DFT results

formula  space group  system  theory  remark  density of states within about 0.4 eV of the Fermi energy [states/eV per atom]
Pb3CdSn2S6  Cmmm  +1.5% biaxial strain in the (100) plane, other dimensions held  r2SCAN meta-GGA  doubtful: the average over energy may be far from the value at the Fermi level itself, and can even change the other way  0.021